Calculated properties

[PBEsol] lone Cr ad-atom directly on InAs(110), with no layer in between (remark: the same calculation in r2SCAN+rVV10 missed its lab check on barriers; the adatom is metastable, as it's lower once it enters or rearranges the surface; it may sink or react before it hops; it lies within the top layers, so is no ordinary adatom; the saddle lies beneath the surface): Ed (hopping, second easiest direction) = 0.569 eV
[rev-vdW-DF2] lone Cu ad-atom directly on GaAs(110), with no layer in between (remark: the same calculation in r2SCAN+rVV10 missed its lab check on barriers; the adatom is metastable, as it's lower once it enters or rearranges the surface): Ed (hopping, second easiest direction) = 0.379 eV